DFT results

At the optB88-vdW level, a Sn substitutional on Sb (Sn(Sb)) in titanium vanadium antimonide (Ti6VSb2) in No. 189 (sublattice concentration 1/6) (remark: doubtful: it includes the strain energy of another functional's geometry) shows a substitution energy E_sub of 0.6 eV.
According to hybrid DFT (HSE06), an Au substitutional on Cu (Au(Cu)) in YCu4Al2 intermetallic in No. 139 (sublattice concentration 1/16) has a substitution energy E_sub of -0.6 eV.
According to r2SCAN+D3(BJ), a Bi substitutional on Sc (Bi(Sc)) (site 2 of 2) in Sc6SiSe3S2 in No. 12 (sublattice concentration 1/18) (remark: doubtful: it includes the strain energy of another functional's geometry) has a substitution energy E_sub of 4.6 eV.
At the rev-vdW-DF2 level, a Nb substitutional on Ta (Nb(Ta)) in tantalum arsenide (TaAs) in No. 109 (sublattice concentration 1/18) (remark: doubtful: it includes the strain energy of another functional's geometry) shows a substitution energy E_sub of -0.3 eV.
At the GAM level, a Ni substitutional on In (Ni(In)) (site 2 of 2) in gamma-InSe in No. 160 (sublattice concentration 1/14) (remark: doubtful: it includes the strain energy of another functional's geometry) shows a substitution energy E_sub of 1.8 eV.
According to DFT (LDA), a Sn substitutional on Si (Sn(Si)) (site 4 of 4) in ordered Si3.5Ge2.5C in No. 5 (sublattice concentration 1/21) (remark: doubtful: it includes the strain energy of another functional's geometry) has a substitution energy E_sub of 0.7 eV.
At the DFT (PBEsol) level, an Al substitutional on Ge (Al(Ge)) in Ni5GeSi in No. 123 (sublattice concentration 1/4) shows a substitution energy E_sub of -0.4 eV.
According to PET-OMat-S (machine-learned potential), Pb substituting for Ti in Ti2Te in I4/mmm (1 in 18) has a substitution energy E_sub of 1.9 eV.
At the PBEsol+D3(BJ) level, a Te substitutional on Se (Te(Se)) (site 1 of 3) in Bi3AsSe3 in No. 11 (sublattice concentration 1/12) (remark: doubtful: it includes the strain energy of another functional's geometry) shows a substitution energy E_sub of 0.1 eV.
At the MS-PBEl level, a Sn substitutional on Zr (Sn(Zr)) in zirconium tantalum niobium nitride (ZrTa2NbN4) in No. 99 (sublattice concentration 1/4) (remark: doubtful: it includes the strain energy of another functional's geometry) shows a substitution energy E_sub of 6.3 eV.
According to hybrid DFT (HSE06), a Sn substitutional on Sb (Sn(Sb)) (site 2 of 3) in barium yttrium palladium antimonide (Ba2YPd3Sb4) in No. 21 (sublattice concentration 1/12) has a substitution energy E_sub of 0.2 eV.
At the rVV10 level, a Sb substitutional on W (Sb(W)) (site 1 of 3) in TaW3S5Se3 in No. 156 (sublattice concentration 1/9) shows a substitution energy E_sub of 4.1 eV.
At the SevenNet-0 (machine-learned potential) level, an Ag substitutional on Ga (Ag(Ga)) in FeCo2Ga intermetallic in No. 225 (sublattice concentration 1/8) shows a substitution energy E_sub of 2.3 eV.
At the r2SCAN+SOC level, a Sr substitutional on Sc (Sr(Sc)) (next to 2 As, 3 P and 1 Sb) in Sc6P3As2Sb in No. 2 (sublattice concentration 1/18) (remark: doubtful: it includes the strain energy of another functional's geometry) shows a substitution energy E_sub of 1.6 eV.
According to SCAN+rVV10, a Cr substitutional on Pd (Cr(Pd)) in L12 PdCu3 (sublattice concentration 1/8) (remark: doubtful: it includes the strain energy of another functional's geometry) has a substitution energy E_sub of 1.1 eV.
At the DFT (r2SCAN) level, a Br substitutional on B (Br(B)) in AlB2-type ZrB2 (sublattice concentration 1/16) shows a substitution energy E_sub of 8.5 eV.
According to DFT (LDA), a Nb substitutional on Zr (Nb(Zr)) in Zr2PdAl3 intermetallic in No. 166 (sublattice concentration 1/8) has a substitution energy E_sub of 0.5 eV.
At the AM05 level, a Lu substitutional on Y (Lu(Y)) in MgY2Sn9 intermetallic in No. 123 (sublattice concentration 1/4) (remark: doubtful: it includes the strain energy of another functional's geometry) shows a substitution energy E_sub of 0.5 eV.
According to BEEF-vdW, a Sr substitutional on La (Sr(La)) in lanthanum rhodium phosphide (LaRhP) in No. 109 (sublattice concentration 1/10) (remark: doubtful: it includes the strain energy of another functional's geometry) has a substitution energy E_sub of 1.1 eV.
At the rev-vdW-DF2 level, Hf substituting for Nb (next to 8 Nb) in Nb3Ru in Fm-3m (1 in 24) (remark: doubtful: it includes the strain energy of another functional's geometry) shows a substitution energy E_sub of 0.5 eV.
At the MS1 level, a Hf substitutional on Pt (Hf(Pt)) (site 1 of 3) in platinum sulfide (PtS) in No. 84 (sublattice concentration 1/16) (remark: doubtful: it includes the strain energy of another functional's geometry) shows a substitution energy E_sub of -1.5 eV.
According to optPBE-vdW, an As substitutional on S (As(S)) (next to 2 Hg and 4 Mg) in ordered Mg0.75Hg0.25S in No. 65 (sublattice concentration 1/16) (remark: doubtful: it includes the strain energy of another functional's geometry) has a substitution energy E_sub of 2.5 eV.
According to DFT (r2SCAN), a Ta substitutional on Cu (Ta(Cu)) in η-carbide-type Ti4Cu2O (sublattice concentration 1/8) has a substitution energy E_sub of 1.2 eV.
At the DFT (r2SCAN) level, a substitutional Ru atom (Ru(Fe)) in hcp Fe (sublattice concentration 1/36) (remark: doubtful: it includes the strain energy of another functional's geometry) shows a substitution energy E_sub of -3.6 eV.